{"compound": "CuAu-type NiPt", "method": "PBEsol", "remark": "doubtful: the cell and its end members may not have kept one structure", "energy of mixing from Pt and Ni in the Fm-3m structure [meV/atom]": -83.22}